{"formula": "Mo", "case": "dilute As dopant", "xc": "r2SCAN", "solution energy of As on the Mo site [eV]": 0.27, "solution energy of As on the Mo site at saturation [eV]": 0.98, "As_Mo defect relaxation volume ΔV_rel [Å^3]": -1.8, "solute–vacancy binding energy of As substituting for Mo [eV]": 0.48}